Computed values

Within r²SCAN, Ni4CoFeS8 [F-43m] is found to have a dNN(Co–S) of 2.21 angstrom, a dNN(Fe–S) of 2.22 angstrom and a dNN(Ni–S) of 2.31 angstrom.
Within r²SCAN, ScNi2Si2 [I4/mmm] is found to have a dNN(Ni–Si) of 2.26 angstrom and a dNN(Sc–Si) of 2.92 angstrom.
Within r²SCAN, RbLiAc2O4 [Cmcm] is found to have a dNN(Li–O) of 1.95 angstrom, a dNN(Ac–O) of 2.40 angstrom and a dNN(Rb–O) of 3.22 angstrom.
Within r2SCAN+rVV10, PtMgF6 [#12] is found to have a dNN(Pt–F) of 1.93 angstrom and a dNN(Mg–F) of 1.95 angstrom.
Hf2YBa3O9 [#164] was studied in r²SCAN, where its dNN(Hf–O) equals 2.05 angstrom, its dNN(Y–O) equals 2.22 angstrom and its dNN(Ba–O) equals 2.99 angstrom.
Ho3Ni6Ga2 [Im-3m] was studied in r²SCAN, where its dNN(Ni–Ga) equals 2.44 angstrom and its dNN(Ho–Ni) equals 2.73 angstrom.
Ba5PtSe4 [I4/mmm] was studied in r2SCAN+rVV10, where its dNN(Ba–Pt) equals 3.20 angstrom and its dNN(Ba–Se) equals 3.26 angstrom.
Within r²SCAN, InPtLa2 [#63] is found to have a dNN(La–Pt) of 2.95 angstrom and a dNN(Pt–In) of 3.00 angstrom.